DFT results

AgAl2Ti in P4mm was studied in PET-OMat-S (machine-learned potential), where its shear modulus (Hill average) equals 28.68 GPa, its Young's modulus (Hill average) equals 78.59 GPa, its elastic constant C11 equals 151.4 GPa, its elastic constant C12 equals 61.23 GPa, its elastic constant C13 equals 93.73 GPa and its elastic constant C33 equals 109.2 GPa.
Within PET-OMat-S (machine-learned potential), AsLaScTe in R3m is found to have a shear modulus (Hill average) of 38.98 GPa, a Young's modulus (Hill average) of 96.97 GPa, an elastic constant C11 of 101.2 GPa, an elastic constant C12 of 35.35 GPa, an elastic constant C13 of 43.97 GPa and an elastic constant C33 of 123.7 GPa.
Within MACE-MPA-0 (machine-learned potential), N2ScZr2 in Immm is found to have a shear modulus (Hill average) of 87.12 GPa, a Young's modulus (Hill average) of 216.6 GPa, a Poisson's ratio (Hill average) of 0.243, a longitudinal speed of sound in a polycrystal of 6.613 km/s, a transverse speed of sound in a polycrystal of 3.852 km/s and an elastic Debye temperature of 522.3 K.
Within SevenNet-0 (machine-learned potential), Al2InN3Ti6 in C2/m is found to have a shear modulus (Hill average) of 52.86 GPa, a Young's modulus (Hill average) of 141.4 GPa, a highest zone-centre vibration of the computed cell of 534.9 cm⁻¹, an energy of mixing from Ti2InN and Ti2AlN in the R-3m structure of -2.072 meV/atom, a Poisson's ratio (Hill average) of 0.337 and a longitudinal speed of sound in a polycrystal of 6.543 km/s.
Ca2CdMgO4 in Cmmm was studied in DFT-PBEsol, where its shear modulus (Hill average) equals 77.99 GPa, its Young's modulus (Hill average) equals 194.5 GPa, its highest zone-centre vibration of the computed cell equals 519.0 cm⁻¹, its energy of mixing from Mg3CdO4 and Ca3CdO4 in the Cmmm structure equals 39.17 meV/atom, its Poisson's ratio (Hill average) equals 0.247 and its longitudinal speed of sound in a polycrystal equals 7.012 km/s.
AgAuTi4 in Cmmm was studied in SevenNet-0 (machine-learned potential), where its shear modulus (Hill average) equals 26.55 GPa, its Young's modulus (Hill average) equals 73.66 GPa, its Poisson's ratio (Hill average) equals 0.387, its longitudinal speed of sound in a polycrystal equals 4.253 km/s, its transverse speed of sound in a polycrystal equals 1.825 km/s and its elastic Debye temperature equals 237.7 K.
As2Ga6InP5 in R3m was studied in PET-OMat-S (machine-learned potential), where its shear modulus (Hill average) equals 40.41 GPa, its Young's modulus (Hill average) equals 100.8 GPa, its elastic constant C11 equals 124.6 GPa, its elastic constant C12 equals 37.97 GPa, its elastic constant C13 equals 32.61 GPa and its elastic constant C33 equals 142.4 GPa.
Within EAM (force field), Ag2Au3Cu in C2/m is found to have a shear modulus (Hill average) of 36.61 GPa, a Young's modulus (Hill average) of 101.5 GPa, a highest zone-centre vibration of the computed cell of 166.8 cm⁻¹, an energy of mixing from AuCu and AuAg in the P4/mmm structure of 11.61 meV/atom, a Poisson's ratio (Hill average) of 0.386 and a longitudinal speed of sound in a polycrystal of 3.620 km/s.
Within PET-OMAD-S (machine-learned potential), Mg2Ge2AsP3 in C2 is found to have a shear modulus (Hill average) of 27.82 GPa, a Young's modulus (Hill average) of 72.80 GPa, a highest zone-centre vibration of the computed cell of 371.9 cm⁻¹, an energy of mixing from MgGeP2 and MgGeAs2 in the I-42d structure of 1.295 meV/atom, a Poisson's ratio (Hill average) of 0.308 and a longitudinal speed of sound in a polycrystal of 5.492 km/s.
Within EAM (force field), Al3PtTa2 in R-3m (remark: doubtful: it relaxed to a cell whose proportions differ from the given one's by over 8%) is found to have a shear modulus (Hill average) of 32.44 GPa, a Young's modulus (Hill average) of 89.98 GPa, an elastic constant C11 of 174.0 GPa, an elastic constant C12 of 115.2 GPa, an elastic constant C13 of 108.0 GPa and an elastic constant C33 of 182.5 GPa.
Within SevenNet-l3i5 (machine-learned potential), BaMg4Ge2Si in P4/mmm is found to have a shear modulus (Hill average) of 21.02 GPa, a Young's modulus (Hill average) of 54.67 GPa, an elastic constant C11 of 77.18 GPa, an elastic constant C12 of 29.57 GPa, an elastic constant C13 of 33.23 GPa and an elastic constant C33 of 64.60 GPa.
Ni5Re in Cmmm was studied in MACE-MPA-0 (machine-learned potential), where its shear modulus (Hill average) equals 110.9 GPa, its Young's modulus (Hill average) equals 286.8 GPa, its Poisson's ratio (Hill average) equals 0.293, its longitudinal speed of sound in a polycrystal equals 5.748 km/s, its transverse speed of sound in a polycrystal equals 3.110 km/s and its elastic Debye temperature equals 456.8 K.
Mg2Si2P3As in C2 was studied in PET-OMAD-S (machine-learned potential), where its shear modulus (Hill average) equals 27.66 GPa, its Young's modulus (Hill average) equals 73.26 GPa, its Poisson's ratio (Hill average) equals 0.324, its longitudinal speed of sound in a polycrystal equals 6.329 km/s, its transverse speed of sound in a polycrystal equals 3.228 km/s and its elastic Debye temperature equals 388.4 K.
Within PET-MAD-S 1.6 (machine-learned potential), BInSb2 in P-4m2 is found to have a shear modulus (Hill average) of 30.29 GPa, a Young's modulus (Hill average) of 78.10 GPa, an elastic constant C11 of 94.70 GPa, an elastic constant C12 of 37.81 GPa, an elastic constant C13 of 46.53 GPa and an elastic constant C33 of 107.6 GPa.
AsBi3Tl4 in P-43m was studied in SevenNet-0 (machine-learned potential), where its shear modulus (Hill average) equals 7.76 GPa, its Young's modulus (Hill average) equals 21.74 GPa, its elastic constant C11 equals 44.72 GPa, its elastic constant C12 equals 32.07 GPa, its elastic constant C44 equals 8.90 GPa and its Poisson's ratio (Hill average) equals 0.400.
Within PET-MAD-S 1.6 (machine-learned potential), AsNbRu in F-43m is found to have a shear modulus (Hill average) of 62.96 GPa, a Young's modulus (Hill average) of 168.4 GPa, an elastic constant C11 of 243.7 GPa, an elastic constant C12 of 136.6 GPa, an elastic constant C44 of 70.14 GPa and a Poisson's ratio (Hill average) of 0.337.
Within DFT-PBEsol, pilsenite (Bi4Te3) is found to have a shear modulus (Hill average) of 22.83 GPa, a Young's modulus (Hill average) of 57.73 GPa, an elastic constant C11 of 75.67 GPa, an elastic constant C12 of 23.38 GPa, an elastic constant C13 of 30.17 GPa and an elastic constant C33 of 52.46 GPa.
Within PET-MAD-S 1.6 (machine-learned potential), BaLu2As2 in I4/mmm is found to have a shear modulus (Hill average) of 13.86 GPa, a Young's modulus (Hill average) of 37.28 GPa, an elastic constant C11 of 63.70 GPa, an elastic constant C12 of 27.95 GPa, an elastic constant C13 of 26.52 GPa and an elastic constant C33 of 71.77 GPa.
Ni3PdAg in C2/c was studied in SevenNet-l3i5 (machine-learned potential), where its shear modulus (Hill average) equals 50.87 GPa, its Young's modulus (Hill average) equals 137.0 GPa, its highest zone-centre vibration of the computed cell equals 252.2 cm⁻¹, its energy of mixing from Pd4Ag and Ni4Ag in the Immm structure equals 45.23 meV/atom, its Poisson's ratio (Hill average) equals 0.346 and its longitudinal speed of sound in a polycrystal equals 4.706 km/s.
Cu3NbS3Se in R3m was studied in PET-MAD-S 1.6 (machine-learned potential), where its shear modulus (Hill average) equals 24.64 GPa, its Young's modulus (Hill average) equals 61.09 GPa, its elastic constant C11 equals 68.19 GPa, its elastic constant C12 equals 19.85 GPa, its elastic constant C13 equals 27.57 GPa and its elastic constant C33 equals 65.91 GPa.
anhydrous magnesium sulfate in Pmn21 was studied in DFT-PBEsol, where its shear modulus (Hill average) equals 46.41 GPa, its Young's modulus (Hill average) equals 116.2 GPa, its Poisson's ratio (Hill average) equals 0.252, its longitudinal speed of sound in a polycrystal equals 6.708 km/s and its transverse speed of sound in a polycrystal equals 3.860 km/s.
Ag3CuIn in Cm was studied in PET-OMAD-S (machine-learned potential), where its shear modulus (Hill average) equals 24.01 GPa, its Young's modulus (Hill average) equals 66.95 GPa, its highest zone-centre vibration of the computed cell equals 168.4 cm⁻¹, its energy of mixing from Ag4In and Cu4In in the I4/m structure equals 40.10 meV/atom, its Poisson's ratio (Hill average) equals 0.394 and its longitudinal speed of sound in a polycrystal equals 3.685 km/s.
AlSScSe3Zn in P1 was studied in SevenNet-l3i5 (machine-learned potential), where its shear modulus (Hill average) equals 12.30 GPa, its Young's modulus (Hill average) equals 32.26 GPa, its Poisson's ratio (Hill average) equals 0.312, its longitudinal speed of sound in a polycrystal equals 3.514 km/s, its transverse speed of sound in a polycrystal equals 1.837 km/s and its elastic Debye temperature equals 205.3 K.
BaISe in Immm was studied in DFT-PBEsol, where its shear modulus (Hill average) equals 7.02 GPa, its Young's modulus (Hill average) equals 18.84 GPa, its Poisson's ratio (Hill average) equals 0.343, its longitudinal speed of sound in a polycrystal equals 2.460 km/s and its transverse speed of sound in a polycrystal equals 1.204 km/s.